Relaxed structures from a DFT study of interstitial Ti at the Lomer edge dislocation in Ge (Fd-3m)

They can include metastable forms and reference structures, such as a clean host or a free molecule. Learned potentials proposed many of the starting structures, and made any amorphous part.

The defect in the dipole's cell (Ge560Ti, charge +1), relaxed in r2SCAN:
561
Lattice="19.962 -20.1924 -2.0262 19.9653 20.1924 1.9898 0 0 16.0607" pbc="T T T"
Ge 20.148 -17.935 0.045
Ge 18.219 -16.513 0
Ge 22.231 -16.527 -0.001
Ge 20.5 -12.265 -0.017
Ge 24.508 -12.263 -0.022
Ge 16.595 -12.216 -0.017
Ge 12.665 -12.096 -0.014
Ge 10.65 -10.773 -0.01
Ge 14.668 -10.772 -0.016
Ge 18.564 -10.794 -0.017
Ge 22.503 -10.815 -0.022
Ge 26.568 -10.847 -0.025
Ge 8.642 -6.78 -0.007
Ge 12.637 -6.78 -0.013
Ge 16.512 -6.615 -0.016
Ge 20.38 -6.494 -0.022
Ge 24.398 -6.458 -0.025
Ge 32.523 -6.387 -0.03
Ge 28.492 -6.344 -0.028
Ge 10.64 -5.483 -0.009
Ge 6.777 -5.271 -0.007
Ge 14.504 -5.272 -0.012
Ge 18.345 -5.058 -0.019
Ge 34.654 -5.089 -0.031
Ge 22.315 -5.032 -0.022
Ge 26.357 -4.961 -0.026
Ge 30.508 -4.814 -0.029
Ti 35.367 -1.874 -0.032
Ge 9.414 -1.32 -0.01
Ge 11.901 -1.323 -0.008
Ge 5.689 -0.82 -0.004
Ge 15.647 -0.823 -0.016
Ge 33.05 -0.793 -0.033
Ge 1.707 -0.742 -0.002
Ge 19.675 -0.745 -0.019
Ge 23.713 -0.691 -0.023
Ge 27.815 -0.555 -0.026
Ge 37.977 -0.471 -0.036
Ge 34.703 -3.569 1.928
Ge 37.336 -1.89 1.859
Ge 19.734 -19.402 2.003
Ge 18.384 -15.111 2.004
Ge 22.373 -15.119 2.009
Ge 20.416 -13.681 1.997
Ge 24.451 -13.716 1.994
Ge 16.528 -13.584 1.992
Ge 10.643 -9.436 1.997
Ge 14.662 -9.432 1.992
Ge 18.559 -9.402 1.991
Ge 22.494 -9.368 1.987
Ge 26.553 -9.352 1.986
Ge 30.578 -9.361 1.991
Ge 8.63 -8.112 2
Ge 12.658 -8.111 1.995
Ge 16.587 -7.984 1.993
Ge 20.483 -7.919 1.988
Ge 24.488 -7.92 1.986
Ge 28.555 -7.845 1.989
Ge 10.648 -4.182 1.998
Ge 6.88 -3.91 2
Ge 14.419 -3.913 1.997
Ge 18.158 -3.641 1.988
Ge 22.128 -3.599 1.985
Ge 26.213 -3.501 1.984
Ge 30.431 -3.328 2.01
Ge 8.88 -2.605 1.997
Ge 12.421 -2.609 2.002
Ge 5.215 -2.214 2.002
Ge 16.09 -2.22 1.993
Ge 20.033 -2.152 1.99
Ge 24.038 -2.11 1.987
Ge 32.694 -2.105 2.024
Ge 28.163 -1.977 1.988
Ge 8.298 1.974 2.004
Ge 13.016 1.969 1.995
Ge 4.146 2.127 2.01
Ge 17.181 2.112 1.992
Ge 21.202 2.158 1.988
Ge 25.159 2.222 1.985
Ge 36.156 2.219 1.954
Ge 28.849 2.599 1.972
Ge 32.421 2.567 1.984
Ge 10.653 3.243 2
Ge 6.331 3.505 2.004
Ge 14.984 3.495 1.996
Ge 19.097 3.602 1.993
Ge 23.085 3.642 1.989
Ge 26.845 3.903 1.98
Ge 34.432 3.87 1.959
Ge 30.644 4.151 1.971
Ge 8.617 7.822 2
Ge 12.666 7.825 1.997
Ge 16.747 7.924 1.994
Ge 20.758 7.923 1.99
Ge 24.66 7.982 1.984
Ge 28.599 8.096 1.979
Ge 10.634 9.327 1.998
Ge 14.674 9.345 1.995
Ge 18.747 9.376 1.993
Ge 22.687 9.403 1.987
Ge 26.593 9.419 1.984
Ge 24.726 13.582 1.985
Ge 20.837 13.714 1.99
Ge 16.789 13.754 1.994
Ge 22.892 15.14 1.988
Ge 18.896 15.184 1.991
Ge 33.35 -0.602 3.947
Ge 35.62 0.822 3.947
Ge 20.077 -18.009 4.008
Ge 18.175 -16.552 3.993
Ge 22.177 -16.572 3.999
Ge 20.498 -12.263 4.004
Ge 24.509 -12.259 4
Ge 16.59 -12.214 3.999
Ge 12.665 -12.102 3.997
Ge 10.651 -10.777 4.002
Ge 14.664 -10.771 4
Ge 18.562 -10.794 3.999
Ge 22.502 -10.814 3.998
Ge 26.569 -10.846 3.997
Ge 8.645 -6.782 4.008
Ge 12.638 -6.781 4.003
Ge 16.514 -6.615 4
Ge 20.385 -6.492 3.994
Ge 24.41 -6.454 3.993
Ge 28.516 -6.34 4.005
Ge 32.631 -6.313 3.984
Ge 10.642 -5.483 4.006
Ge 6.78 -5.272 4.008
Ge 14.505 -5.273 4.005
Ge 18.348 -5.057 3.997
Ge 22.322 -5.032 3.994
Ge 26.376 -4.961 3.993
Ge 34.792 -4.95 3.982
Ge 30.548 -4.823 4.014
Ge 9.403 -1.317 4.006
Ge 11.893 -1.319 4.007
Ge 5.653 -0.819 4.012
Ge 15.645 -0.824 4
Ge 1.629 -0.735 4.013
Ge 19.675 -0.745 3.997
Ge 23.715 -0.689 3.994
Ge 27.813 -0.551 3.994
Ge 37.549 -0.627 3.959
Ge 7.879 0.556 4.01
Ge 13.421 0.553 4.003
Ge 3.783 0.703 4.012
Ge 17.522 0.694 4
Ge 21.562 0.75 3.997
Ge 25.594 0.827 3.996
Ge 29.362 1.307 3.98
Ge 31.857 1.295 3.991
Ge 10.65 4.777 4.008
Ge 6.45 4.963 4.014
Ge 14.853 4.958 4.003
Ge 18.915 5.037 3.999
Ge 22.894 5.06 3.996
Ge 34.493 5.245 3.968
Ge 26.747 5.265 3.987
Ge 30.624 5.461 3.977
Ge 8.6 6.309 4.01
Ge 12.696 6.309 4.006
Ge 16.823 6.457 4.002
Ge 20.856 6.496 3.999
Ge 24.736 6.61 3.992
Ge 28.624 6.761 3.985
Ge 32.625 6.756 3.977
Ge 14.669 10.849 4.003
Ge 18.745 10.831 3.998
Ge 22.684 10.799 3.994
Ge 26.588 10.761 3.991
Ge 24.662 12.209 3.992
Ge 12.628 12.334 4.021
Ge 16.737 12.279 3.996
Ge 20.755 12.283 3.995
Ge 19.121 16.636 3.981
Ge 23.107 16.561 3.993
Ge 21.235 18.052 3.995
Ge 19.698 -19.428 6.004
Ge 18.356 -15.138 6.004
Ge 22.351 -15.142 6.002
Ge 20.397 -13.7 6.002
Ge 24.435 -13.732 5.998
Ge 16.522 -13.584 6.007
Ge 10.646 -9.442 6.012
Ge 14.661 -9.431 6.007
Ge 18.559 -9.4 6.006
Ge 22.499 -9.362 6.001
Ge 26.561 -9.348 6.004
Ge 30.6 -9.337 5.997
Ge 8.633 -8.116 6.016
Ge 12.657 -8.111 6.011
Ge 16.587 -7.985 6.008
Ge 20.485 -7.918 6.003
Ge 24.496 -7.917 6.001
Ge 28.564 -7.843 6.007
Ge 10.643 -4.181 6.013
Ge 6.87 -3.91 6.015
Ge 14.417 -3.911 6.011
Ge 18.163 -3.64 6.003
Ge 22.145 -3.597 6
Ge 26.257 -3.494 5.997
Ge 34.955 -3.471 5.983
Ge 30.593 -3.248 5.994
Ge 8.872 -2.605 6.013
Ge 12.416 -2.607 6.015
Ge 5.197 -2.219 6.018
Ge 16.092 -2.22 6.008
Ge 20.042 -2.152 6.005
Ge 24.061 -2.108 6.001
Ge 37.167 -2.082 5.96
Ge 28.228 -1.971 5.998
Ge 32.968 -1.971 5.988
Ge 8.285 1.971 6.018
Ge 13.013 1.969 6.011
Ge 4.12 2.117 6.022
Ge 17.179 2.112 6.007
Ge 21.199 2.159 6.003
Ge 25.151 2.224 6.001
Ge 36.06 2.208 5.975
Ge 28.838 2.597 5.99
Ge 32.391 2.591 5.994
Ge 10.647 3.24 6.015
Ge 6.314 3.497 6.018
Ge 14.983 3.495 6.011
Ge 19.095 3.603 6.008
Ge 23.079 3.645 6.006
Ge 26.837 3.905 5.996
Ge 34.392 3.901 5.988
Ge 30.616 4.166 5.99
Ge 8.616 7.821 6.022
Ge 12.668 7.827 6.014
Ge 16.748 7.925 6.01
Ge 20.757 7.926 6.005
Ge 24.66 7.982 5.999
Ge 28.6 8.094 5.993
Ge 10.634 9.323 6.024
Ge 14.678 9.347 6.012
Ge 18.747 9.379 6.007
Ge 22.688 9.404 6.001
Ge 26.594 9.418 5.998
Ge 24.732 13.581 5.999
Ge 20.848 13.722 5.996
Ge 16.821 13.76 5.992
Ge 22.9 15.141 5.999
Ge 18.907 15.192 5.987
Ge 20.075 -18.011 8
Ge 18.175 -16.552 8.014
Ge 22.176 -16.574 8.002
Ge 20.497 -12.264 8.002
Ge 24.507 -12.263 7.999
Ge 16.59 -12.214 8.014
Ge 12.664 -12.102 8.022
Ge 26.567 -10.852 8
Ge 10.65 -10.777 8.023
Ge 14.664 -10.772 8.015
Ge 18.562 -10.795 8.012
Ge 22.502 -10.816 8.002
Ge 8.645 -6.782 8.022
Ge 12.639 -6.78 8.018
Ge 16.516 -6.614 8.014
Ge 20.39 -6.491 8.009
Ge 24.421 -6.45 8.006
Ge 28.547 -6.312 8.003
Ge 32.658 -6.299 8
Ge 10.642 -5.483 8.021
Ge 6.781 -5.272 8.022
Ge 14.506 -5.273 8.019
Ge 18.352 -5.057 8.012
Ge 22.33 -5.031 8.008
Ge 26.392 -4.956 8.005
Ge 34.821 -4.941 7.998
Ge 30.597 -4.779 8.002
Ge 9.399 -1.318 8.02
Ge 11.89 -1.318 8.022
Ge 5.643 -0.822 8.026
Ge 15.646 -0.824 8.014
Ge 1.611 -0.741 8.028
Ge 19.677 -0.745 8.011
Ge 23.719 -0.69 8.008
Ge 37.505 -0.681 7.994
Ge 27.825 -0.553 8.005
Ge 33.389 -0.557 7.997
Ge 7.871 0.553 8.024
Ge 13.42 0.552 8.018
Ge 3.768 0.696 8.027
Ge 17.523 0.694 8.015
Ge 21.564 0.75 8.011
Ge 25.599 0.826 8.008
Ge 35.62 0.824 7.996
Ge 29.364 1.311 8
Ge 31.858 1.309 8.001
Ge 10.648 4.776 8.022
Ge 6.441 4.957 8.025
Ge 14.853 4.958 8.019
Ge 18.914 5.038 8.015
Ge 22.891 5.063 8.012
Ge 26.744 5.266 8.004
Ge 34.479 5.26 7.999
Ge 30.614 5.466 8.001
Ge 8.594 6.303 8.025
Ge 12.696 6.309 8.021
Ge 16.823 6.458 8.018
Ge 20.853 6.5 8.015
Ge 24.733 6.612 8.008
Ge 28.617 6.766 8.005
Ge 32.612 6.765 7.999
Ge 18.747 10.838 8.011
Ge 22.684 10.802 8.007
Ge 26.59 10.759 8.007
Ge 14.68 10.856 8.017
Ge 24.665 12.209 8.007
Ge 16.743 12.292 8.01
Ge 20.757 12.29 8.006
Ge 12.662 12.367 8.022
Ge 19.104 16.604 8.009
Ge 23.087 16.556 8.01
Ge 21.212 18.046 8.007
Ge 19.732 -19.404 10.005
Ge 18.383 -15.113 10.004
Ge 22.372 -15.121 9.994
Ge 20.415 -13.683 10.007
Ge 24.449 -13.719 10.002
Ge 16.527 -13.585 10.021
Ge 10.644 -9.436 10.028
Ge 14.663 -9.432 10.022
Ge 18.561 -9.402 10.019
Ge 22.497 -9.368 10.011
Ge 26.558 -9.353 10.003
Ge 30.599 -9.338 10.006
Ge 8.63 -8.112 10.031
Ge 12.658 -8.111 10.026
Ge 16.589 -7.985 10.022
Ge 20.486 -7.919 10.016
Ge 24.494 -7.92 10.01
Ge 28.562 -7.845 9.998
Ge 10.643 -4.181 10.028
Ge 6.87 -3.91 10.03
Ge 14.417 -3.911 10.025
Ge 18.163 -3.641 10.018
Ge 22.145 -3.597 10.014
Ge 26.257 -3.493 10.011
Ge 34.954 -3.471 10.014
Ge 30.593 -3.248 10.009
Ge 8.872 -2.605 10.028
Ge 12.416 -2.607 10.029
Ge 5.197 -2.219 10.034
Ge 16.092 -2.221 10.023
Ge 20.042 -2.153 10.02
Ge 24.061 -2.108 10.016
Ge 37.167 -2.082 10.029
Ge 28.228 -1.971 10.012
Ge 32.967 -1.972 10.007
Ge 8.284 1.97 10.03
Ge 13.014 1.968 10.025
Ge 4.118 2.116 10.033
Ge 17.18 2.112 10.021
Ge 21.199 2.158 10.018
Ge 25.151 2.224 10.014
Ge 36.06 2.208 10.017
Ge 28.838 2.597 10.011
Ge 32.391 2.592 10.009
Ge 10.648 3.238 10.027
Ge 6.312 3.494 10.03
Ge 14.983 3.494 10.026
Ge 19.096 3.603 10.023
Ge 23.08 3.645 10.019
Ge 26.837 3.905 10.013
Ge 34.392 3.901 10.009
Ge 30.616 4.166 10.012
Ge 8.621 7.826 10.027
Ge 12.672 7.83 10.026
Ge 16.751 7.928 10.025
Ge 20.756 7.93 10.021
Ge 24.658 7.985 10.016
Ge 28.599 8.094 10.015
Ge 10.644 9.333 10.027
Ge 14.681 9.352 10.025
Ge 18.746 9.387 10.023
Ge 22.685 9.409 10.018
Ge 26.593 9.419 10.017
Ge 24.733 13.581 10.015
Ge 20.856 13.711 10.02
Ge 16.827 13.752 10.024
Ge 22.899 15.138 10.018
Ge 18.917 15.174 10.021
Ge 20.148 -17.935 11.962
Ge 18.219 -16.515 12.008
Ge 22.231 -16.528 12.002
Ge 20.5 -12.265 12.021
Ge 24.507 -12.264 12.016
Ge 16.595 -12.216 12.03
Ge 12.664 -12.096 12.032
Ge 10.65 -10.773 12.036
Ge 14.668 -10.772 12.03
Ge 18.564 -10.795 12.027
Ge 22.503 -10.816 12.019
Ge 26.568 -10.849 12.014
Ge 8.644 -6.78 12.038
Ge 12.639 -6.78 12.033
Ge 16.515 -6.615 12.029
Ge 20.385 -6.493 12.022
Ge 24.409 -6.456 12.017
Ge 28.516 -6.341 12
Ge 32.631 -6.313 12.017
Ge 10.642 -5.483 12.036
Ge 6.78 -5.27 12.039
Ge 14.506 -5.273 12.033
Ge 18.349 -5.058 12.027
Ge 22.322 -5.033 12.022
Ge 26.375 -4.962 12.015
Ge 34.792 -4.95 12.014
Ge 30.548 -4.823 11.988
Ge 9.403 -1.317 12.035
Ge 11.893 -1.319 12.036
Ge 5.652 -0.82 12.04
Ge 15.646 -0.824 12.029
Ge 1.628 -0.735 12.043
Ge 19.675 -0.745 12.026
Ge 23.715 -0.689 12.022
Ge 27.814 -0.551 12.015
Ge 33.349 -0.602 12.047
Ge 37.546 -0.629 12.032
Ge 7.878 0.555 12.038
Ge 13.422 0.552 12.032
Ge 3.781 0.702 12.042
Ge 17.523 0.694 12.029
Ge 21.562 0.75 12.026
Ge 25.594 0.826 12.021
Ge 35.619 0.821 12.045
Ge 29.362 1.308 12.02
Ge 31.857 1.296 12.011
Ge 10.652 4.776 12.033
Ge 6.449 4.961 12.032
Ge 14.855 4.958 12.032
Ge 18.915 5.038 12.029
Ge 22.894 5.062 12.026
Ge 34.492 5.245 12.029
Ge 26.746 5.266 12.02
Ge 30.623 5.462 12.024
Ge 8.599 6.305 12.031
Ge 12.698 6.309 12.032
Ge 16.825 6.458 12.031
Ge 20.855 6.499 12.028
Ge 24.735 6.612 12.023
Ge 28.624 6.762 12.024
Ge 32.624 6.756 12.021
Ge 18.746 10.838 12.036
Ge 22.683 10.803 12.028
Ge 26.588 10.761 12.023
Ge 14.68 10.856 12.034
Ge 24.663 12.211 12.024
Ge 16.742 12.292 12.038
Ge 20.756 12.291 12.033
Ge 12.661 12.366 12.031
Ge 19.104 16.604 12.033
Ge 23.087 16.556 12.027
Ge 21.212 18.046 12.027
Ge 19.999 -19.222 14.034
Ge 18.387 -15.122 14.034
Ge 22.368 -15.125 14.031
Ge 20.413 -13.684 14.032
Ge 24.449 -13.72 14.028
Ge 16.532 -13.589 14.037
Ge 10.644 -9.435 14.042
Ge 14.663 -9.431 14.037
Ge 18.56 -9.402 14.035
Ge 22.495 -9.368 14.028
Ge 26.553 -9.353 14.023
Ge 30.578 -9.361 14.012
Ge 8.63 -8.112 14.046
Ge 12.658 -8.111 14.041
Ge 16.588 -7.985 14.037
Ge 20.484 -7.919 14.032
Ge 24.489 -7.92 14.026
Ge 28.555 -7.845 14.017
Ge 10.648 -4.182 14.044
Ge 6.88 -3.909 14.046
Ge 14.419 -3.913 14.039
Ge 18.158 -3.641 14.033
Ge 22.129 -3.6 14.029
Ge 26.213 -3.503 14.024
Ge 30.431 -3.329 13.993
Ge 8.88 -2.605 14.043
Ge 12.421 -2.609 14.043
Ge 16.091 -2.22 14.038
Ge 20.034 -2.153 14.034
Ge 24.039 -2.11 14.03
Ge 32.695 -2.104 13.97
Ge 28.164 -1.979 14.021
Ge 8.298 1.973 14.043
Ge 13.016 1.968 14.04
Ge 4.146 2.126 14.044
Ge 17.181 2.112 14.036
Ge 21.202 2.158 14.033
Ge 25.158 2.222 14.03
Ge 36.155 2.218 14.039
Ge 28.849 2.599 14.028
Ge 32.421 2.567 14.019
Ge 10.654 3.242 14.041
Ge 6.331 3.504 14.042
Ge 14.985 3.495 14.04
Ge 19.097 3.603 14.038
Ge 23.084 3.643 14.034
Ge 26.844 3.904 14.028
Ge 34.432 3.87 14.038
Ge 30.644 4.151 14.031
Ge 8.616 7.819 14.037
Ge 12.668 7.826 14.04
Ge 16.749 7.924 14.039
Ge 20.758 7.925 14.036
Ge 24.66 7.982 14.031
Ge 28.599 8.096 14.029
Ge 10.633 9.322 14.032
Ge 14.678 9.347 14.039
Ge 18.747 9.378 14.039
Ge 22.687 9.404 14.033
Ge 26.593 9.42 14.031
Ge 24.731 13.582 14.032
Ge 20.847 13.722 14.045
Ge 22.899 15.142 14.037
Ge 34.702 -3.571 14.069
Ge 5.214 -2.214 14.05
Ge 37.331 -1.894 14.131
Ge 16.821 13.759 14.056
Ge 18.907 15.192 14.055
Ge 13.423 0.553 16.048
Ge 17.523 0.695 16.045
Ge 21.563 0.75 16.041
Ge 25.596 0.822 16.038
Ge 35.864 0.807 16.027
Ge 29.37 1.302 16.031
Ge 31.871 1.294 16.031
Ge 10.651 4.776 16.05
Ge 14.854 4.958 16.048
Ge 18.915 5.037 16.045
Ge 22.895 5.06 16.041
Ge 26.747 5.266 16.034
Ge 34.487 5.257 16.029
Ge 30.625 5.464 16.031
Ge 12.697 6.309 16.049
Ge 16.824 6.456 16.047
Ge 20.856 6.496 16.044
Ge 24.735 6.61 16.038
Ge 28.624 6.761 16.035
Ge 32.621 6.765 16.029
Ge 14.669 10.849 16.048
Ge 18.745 10.831 16.048
Ge 22.684 10.8 16.041
Ge 26.588 10.762 16.037
Ge 24.662 12.21 16.039
Ge 12.628 12.334 16.031
Ge 20.755 12.283 16.044
Ge 23.106 16.561 16.044
Ge 21.235 18.053 16.041
Ge 7.901 0.56 16.054
Ge 3.833 0.712 16.058
Ge 6.451 4.962 16.053
Ge 8.601 6.309 16.05
Ge 16.737 12.278 16.052
Ge 19.12 16.636 16.062
